DFT results

With GGA-PBE, we obtain for ZrMoSi2 [Pmmm] a formation energy of -0.27 eV atom⁻¹.

Calculations on Co2Fe3Ni [P4/mmm] with PET-OMat-S (machine-learned potential) yield a formation energy of -0.01 eV atom⁻¹.

With PBE+U, we obtain for Gd2Co3Ga9 [Cmcm] a formation energy of -0.46 eV atom⁻¹.

With r²SCAN+rVV10, we obtain for HfMo2Se6 [P-3m1] (remark: doubtful: it includes the strain energy of another functional's geometry) a formation energy of -0.77 eV atom⁻¹.

Calculations on BaCaHf2O6 [P4/mmm] with r²SCAN yield a formation energy of -3.56 eV atom⁻¹.

Calculations on Se3TeW2 [P3m1] with LDA (remark: doubtful: it includes the strain energy of another functional's geometry) yield a formation energy of -0.43 eV atom⁻¹.

Calculations on hafnium monosilicide [Cmmm] (Amm2 starting geometry) with MS2 (remark: doubtful: it includes the strain energy of another functional's geometry) yield a formation energy of -0.38 eV atom⁻¹. Experiment gives HfSi (Pnma) a formation enthalpy of -142.26 kJ/mol.

Calculations on MoS2Se2Ta [P3m1] with rev-vdW-DF2 yield a formation energy of -0.91 eV atom⁻¹.

Calculations on Ag3CuNi2Sn2 [Pm] with GGA-PBEsol yield a formation energy of 0.00 eV atom⁻¹.

With revTPSS, we obtain for CdAl2SnO6 [P-3m1] (remark: doubtful: it includes the strain energy of another functional's geometry) a formation energy of -2.06 eV atom⁻¹.

Calculations on Cu3Au-type Pt3Zn with r²SCAN yield a formation energy of -0.36 eV atom⁻¹.

Calculations on Ti2CN [Cm] with SCAN (remark: doubtful: it includes the strain energy of another functional's geometry) yield a formation energy of -1.53 eV atom⁻¹.

Calculations on TaO2H [P4/mmm] with SevenNet-0 (machine-learned potential) yield a formation energy of -1.82 eV atom⁻¹.

Calculations on C36 Laves phase Co2Ti with r²SCAN (remark: doubtful: it includes the strain energy of another functional's geometry) yield a formation energy of -0.22 eV atom⁻¹.

Calculations on GeSiO4 [P21] with SCAN (remark: doubtful: it includes the strain energy of another functional's geometry) yield a formation energy of -2.41 eV atom⁻¹.

Calculations on CoFe2Ni [P4/mmm] with MACE-MPA-0 (machine-learned potential) (remark: doubtful: it relaxed to a cell whose proportions differ from the given one's by over 8%) yield a formation energy of 0.00 eV atom⁻¹.